First-principles data

One impact of a neutral 25 eV Kr atom on silicon (100) (clean p(2×2) buckled-dimer starting surface, added fluorine coverage 13.5 nm⁻²) (normal incidence, impact parameter 0.72 Å to F (1.0 Å above the top) and 1.81 Å to Si (0.2 Å below the top), slab at 0 K) was studied in r2SCAN molecular dynamics (remark: the total energy wasn't well conserved; one trajectory, not a mean), where its kinetic energy of the atoms that stay (at the run's end, after 700 fs) equals 4.05 eV, its gain in potential energy (at the run's end, after 700 fs) equals 6.97 eV and its energy carried off by the damping that stands for the surrounding solid (at the run's end, after 700 fs) equals 12.42 eV.